Computed values

At the r2SCAN+rVV10 with HSE06 band edges level, the Imma BaPbO3(110)/Pmc21 InGaN2(100) [wurtzite (11-20)] heterointerface shows an E_v(BaPbO3) - E_v(InGaN2) of -0.42 eV and an E_c(BaPbO3) - E_c(InGaN2) of -1.50 eV.
According to r2SCAN+rVV10, P42/mnm Bi2MgO6(101) on top of Cmc21 Zn2PN3(100) has a separation work of 2.19 J/m², a minimum distance across the interface d_min of 1.87 Å and an interfacial dipole of 1.01 eV.
At the r2SCAN with HSE06 band edges level, a Pd/In2AsP(001) stack (remark: this method failed a lab check: a barrier's change between two contacts on one III–V crystal; this method failed a lab check: a barrier's change between two nitrides or other such compounds on Si or Ge) shows a Φ_Bn of -0.11 eV and a Φ_Bp of 0.86 eV.
At the r2SCAN+rVV10 level, Cmcm VB(001) on top of P63/mmc Ti2AlC(0001) shows a separation work of 4.72 J/m², a minimum distance across the interface d_min of 2.25 Å and a Φ(VB) − Φ(Ti2AlC) of -0.76 eV.
At the r2SCAN+rVV10 level, P4/nmm SnO(001) on top of P21/c La2Si2O7(011) shows a separation work of 0.32 J/m², a minimum distance across the interface d_min of 3.19 Å and an interfacial dipole of 0.98 eV.
At the r2SCAN level, largely disordered Pb in contact with a-HfO2, interfacial oxygen 4.5 nm⁻² (remark: a learned potential made the glass) shows an electrode work function (WF) after interface cleavage of 4.868 eV.
According to r2SCAN, a NiSb2/GaN(000-1) stack has an interfacial energy σ of 1.57 J/m².
According to r2SCAN+rVV10, Rh(111) in contact with Sr-ended SrZrO3(010) has a metal–substrate distance of 2.30 Å.